First-principles data

According to DFT (PBEsol), SiWO5 [Pm] has a mean distance d_avg of the 5 nearest atoms from the Si site of 1.748 Å.